Task: estimate the TM result for trigonal Al8MoNiTa2 in P3m1 (remark: doubtful: it includes the strain energy of another functional's geometry).
Answer: formation energy -0.3 eV/atom

Q: What does PBEsol give for monoclinic CGe3Si4 in Cm?
A: The formation energy is 0.2 eV/atom.

Task: estimate the PET-OMat-S (machine-learned potential) result for YScPt2 in Fm-3m.
Answer: formation energy -1.2 eV/atom

Q: What does LDA give for tetragonal AuZr in P4/mmm?
A: The formation energy is -0.6 eV/atom.

Task: estimate the WC result for Hg2Zn2S3Se in Cm (remark: doubtful: it includes the strain energy of another functional's geometry).
Answer: formation energy -0.5 eV/atom

Q: What does r2SCAN give for Ta2Ti3Ru7 in P3m1?
A: The formation energy is -0.3 eV/atom.

Task: estimate the r2SCAN result for orthorhombic Au4Ba3 in Immm.
Answer: formation energy -0.8 eV/atom

Task: estimate the r2SCAN result for BaAg2GeSe2S2 in Fmm2.
Answer: formation energy -0.9 eV/atom

Task: estimate the PBEsol result for monoclinic C3Nb2Zr2 in C2/m.
Answer: formation energy -0.8 eV/atom

Q: What does optB88-vdW give for rhombohedral PdRhSe3 in R-3 (remark: doubtful: it includes the strain energy of another functional's geometry)?
A: The formation energy is -0.3 eV/atom.

Task: estimate the HSE06 result for CsZnI3 in C2/m (remark: doubtful: it includes the strain energy of another functional's geometry).
Answer: formation energy -1.2 eV/atom

Q: What does r²SCAN+D3(BJ)+SOC give for monoclinic Ba3Ga2Zn4 in C2/m?
A: The formation energy is -0.3 eV/atom.

Task: estimate the PBEsol result for orthorhombic Al2AsB2In4Sb7 in Imm2.
Answer: formation energy 0.2 eV/atom

Q: What does r²SCAN+D4 give for a two-dimensional crystal of tetragonal I2O2Sr2Zn in I4/mmm (1L) (remark: doubtful: it includes the strain energy of another functional's geometry)?
A: The formation energy is -2.3 eV/atom.

Q: What does r2SCAN give for B19 TiPt in Pmma?
A: The formation energy is -1.0 eV/atom.

Task: estimate the PBEsol result for trigonal Cl6CsMgTl in P312.
Answer: formation energy -1.5 eV/atom

Task: estimate the r2SCAN result for hexagonal AsAuSr in P-6m2.
Answer: formation energy -1.1 eV/atom

Q: What does HSE06 give for Nb8Rh in I4/mmm (remark: doubtful: it includes the strain energy of another functional's geometry)?
A: The formation energy is -0.2 eV/atom.

Q: What does r²SCAN+D3(BJ) give for rhombohedral HfIr3WZr in R3m?
A: The formation energy is -0.7 eV/atom.

Q: What does SevenNet-0 (machine-learned potential) give for ZrIrSi in Pnma?
A: The formation energy is -1.1 eV/atom.

Q: What does PBEsol give for cubic CaSe8Y6 in Fm-3m?
A: The formation energy is -1.9 eV/atom.

Task: estimate the SevenNet-l3i5 (machine-learned potential) result for cubic Fe9S8 in Fm-3m.
Answer: formation energy -0.4 eV/atom

Q: What does MACE-MPA-0 (machine-learned potential) give for Y4SiAs2Se in I-4m2?
A: The formation energy is -1.4 eV/atom.

Q: What does vdW-DF3-opt1 give for a sheet of InAlTe3 in R3m (1 layer)?
A: The formation energy is -0.2 eV/atom.